Calculated properties

centrosymmetric orthorhombic (Pbcn) HfO2 with Lu dopants on 12.5% and Nb dopants on 12.5% of the metal sites (fully relaxed, single Hf24Lu4Nb4O64 SQS) was studied in HSE06 on r2SCAN+rVV10 geometries (remark: not checked against measurements), where its theoretical band gap (counting any defect levels) equals 5.13 eV.
Pca2₁ HfO2 (stress-free, lowest unconstrained path found for polarization reversal in 32 formula units) was studied in HSE06 on r2SCAN+rVV10 geometries, where its theoretical band gap (at the transition state) equals 6.16 eV.
Within HSE06 on r2SCAN+rVV10 geometries, wurtzite AlN containing 16.7 at.% boron relative to total cations ((0001) layer under equibiaxial strain of 0%, one Al40B8N48 special quasi-random cell, domain-wall-free polarity inversion through the h-BN-like layered structure) is found to have a theoretical band gap (at the transition state) of 4.43 eV.
wurtzite ZnO with In on 4.17% of the cation sites and compensating vacancies on 2.08% of the cation sites (stress-free, one quasi-random Zn45In2O48 cell) was studied in HSE06 on r2SCAN+rVV10 geometries (remark: this method missed its lab check), where its theoretical band gap (counting any defect levels) equals 2.21 eV.
Within PBEsol, tetragonal Hf0.5Zr0.5O2:Ti (P42/nmc, Ti at 6.25% of cations) (-2% biaxial strain relative to the polar phase's (001) plane, lowest-energy orientation for this phase, one Hf15Zr15Ti2O64 SQS cell) (remark: not checked against measurements) is found to have a theoretical band gap (counting any defect levels) of 3.39 eV.
the Ruddlesden-Popper phase Ba3Ti2O7 ((001) film, -2% epitaxial strain, I4/mmm structure) was studied in HSE06 on r2SCAN+rVV10 geometries (remark: not checked against measurements), where its theoretical band gap equals 3.49 eV.
Pca2₁ ZrO2 with 6.25% Sc on cation sites, compensated by vacancies on 1.56% of O sites (Zr30Sc2O63 SQS (one configuration), (001) film strained biaxially by +3%, collective polarization reversal, anions crossing the cation planes, Pbcm-mediated) was studied in HSE06 on r2SCAN+rVV10 geometries, where its theoretical band gap (at the transition state) equals 4.41 eV.
monoclinic (P21/c) Hf0.5Zr0.5O2 with Sb on 18.8% of the cation sites and compensating vacancies on 4.69% of the O sites (stress-free, one quasi-random Hf13Zr13Sb6O61 cell) was studied in LDA (remark: not checked against measurements), where its theoretical band gap (counting any defect levels) equals 1.73 eV.
wurtzite Al0.67Sc0.33N containing 16.7 at.% gallium relative to total cations ((0001)-oriented film at 0% biaxial strain, single Al24Sc16Ga8N48 special quasirandom structure, lowest unconstrained polarization-switching path found for 48 formula units) was studied in HSE06 on r2SCAN+rVV10 geometries, where its theoretical band gap (at the transition state) equals 4.13 eV.
Within HSE06 on r2SCAN+rVV10 geometries, Pca2₁ ZrO2 with 12.5% Lu on cation sites, compensated by vacancies on 3.12% of O sites (fully relaxed, one Zr28Lu4O62 SQS, lowest unconstrained polarization switching pathway found for 32 f.u.) is found to have a theoretical band gap (at the transition state) of 5.25 eV.
Within HSE06 on r2SCAN+rVV10 geometries, the 180-degree domain wall lying in (110) in ferroelectric Pca21 Hf0.5Zr0.5O2 (with the tetragonal pattern reversed and the polar layers in register, cations ordered in planes that alternate along b) (remark: not checked against measurements) is found to have a theoretical band gap (of a single domain, on the supercell's k-mesh) of 5.69 eV, a theoretical band gap (with the walls, on the supercell's k-mesh) of 5.71 eV, a valence band edge relative to a single domain's of -0.02 eV and a conduction band edge relative to a single domain's of 0.00 eV.
polar orthorhombic (Pca21) ZrO2 with Gd on 6.25% of the cation sites and compensating vacancies on 1.56% of the O sites ((001) film at -2% biaxial strain, one quasi-random Zr30Gd2O63 cell, lowest unconstrained path found for polarization reversal in 32 formula units) was studied in HSE06 on r2SCAN+rVV10 geometries (remark: 4f levels left out), where its theoretical band gap (at the transition state) equals 5.39 eV.
wurtzite AlN containing 33.3 at.% indium relative to total cations (fully relaxed, one Al32In16N48 SQS, lowest unconstrained polarization switching pathway found for 48 f.u.) was studied in HSE06 on r2SCAN+rVV10 geometries, where its theoretical band gap (at the transition state) equals 2.78 eV.
antipolar orthorhombic (Pbca) ZrO2 with Ce on 6.25% of the cation sites, with the dopants filling adjacent cation planes in turn, normal to the polar phase's b axis (stress-free, Zr30Ce2O64 cell) was studied in HSE06 on r2SCAN+rVV10 geometries (remark: not checked against measurements), where its theoretical band gap (counting any defect levels) equals 4.11 eV.
wurtzite Al0.75Sc0.25N containing 4.17 at.% boron relative to total cations (fully relaxed, one Al34Sc12B2N48 SQS, lowest unconstrained polarization switching pathway found for 48 f.u.) was studied in HSE06 on r2SCAN+rVV10 geometries, where its theoretical band gap (at the transition state) equals 4.04 eV.
tetragonal (P42/nmc) ZrO2 with Co on 9.38% of the cation sites and compensating vacancies on 4.69% of the O sites (stress-free, one quasi-random Zr29Co3O61 cell) was studied in HSE06 (remark: not checked against measurements; the tetragonal cell is distorted, and is tetragonal only on average), where its theoretical band gap (counting any defect levels) equals 4.33 eV.
B3-type Ga0.75Sc0.25N with Lu at 8.33% cation-site occupancy (fully relaxed, single Ga32Sc12Lu4N48 SQS) was studied in r2SCAN+rVV10 (remark: the same calculation in HSE06 missed its lab check), where its theoretical band gap (counting any defect levels) equals 2.72 eV.
Within r2SCAN, rock salt-type AlN:Zn,V (4.17% Zn, 2.08% V, relative to all cations) (fully relaxed, single Al45Zn2VN48 SQS) (remark: the same calculation in HSE06 missed its lab check) is found to have a theoretical band gap (counting any defect levels) of 0.65 eV.
Within HSE06 on r2SCAN+rVV10 geometries, orthorhombic Pca2_1 ZrO2 with Gd and Ga on 3.12% and 3.12% of the cation sites and compensating V_O on 1.56% of the O sites (fully relaxed, single Zr30GdGaO63 SQS) (remark: not checked against measurements; 4f levels left out) is found to have a theoretical band gap (counting any defect levels) of 5.11 eV.
Within HSE06, Sc-doped m-HfO2 (P21/c), 18.8 cat% Sc, with 4.69% compensating O vacancies (fully relaxed, single Hf26Sc6O61 SQS) (remark: not checked against measurements) is found to have a theoretical band gap (counting any defect levels) of 5.54 eV.
Within HSE06 on r2SCAN+rVV10 geometries, a bilayer of GaSe-type Ga2SSe (Se-Ga-Ga-S from the bottom) on H-MoTe2 in AbA CbbC stacking (sites labeled bottom to top, uppercase for anions and lowercase for cations, strained to the same lattice parameter) (remark: not checked against measurements) is found to have a theoretical band gap of 1.33 eV.
Within HSE06 on r2SCAN+rVV10 geometries, cation–anion codoped Pca2₁ Hf0.5Zr0.5O2 (Ga on 3.12% of cation sites, F on 1.56% of anion sites) (no applied stress, Zr16Hf15GaO63F quasirandom supercell (one configuration), homogeneous reversal via polar-spacer layer interchange) (remark: another path to the same state is lower) is found to have a theoretical band gap (at the transition state) of 6.23 eV.
Ge-substituted ZrO2 (monoclinic, P21/c) with a Ge cation fraction of 6.25% (0% biaxial strain relative to the polar phase's (111) plane, lowest-energy orientation for this phase, one Zr30Ge2O64 SQS cell) was studied in r2SCAN+rVV10 (remark: not checked against measurements; the monoclinic phase is strongly distorted), where its theoretical band gap (counting any defect levels) equals 4.48 eV.
Within HSE06 on r2SCAN+rVV10 geometries, tetragonal P42/nmc ZrO2 with Al substituting 6.25% of the cation sites and charge-compensating vacancies on 1.56% of the O sites (-3% biaxial strain relative to the polar phase's (001) plane, lowest-energy orientation for this phase, one Zr30Al2O63 SQS cell) (remark: not checked against measurements) is found to have a theoretical band gap (counting any defect levels) of 5.35 eV.